Computed values

- HfSSe (space group C2/m), at 6 GPa: mBEEF mean electron mass 0.49 electron masses
- Mg2C3 (space group Pnnm), at 3 GPa: PBEsol mean electron mass 0.45 electron masses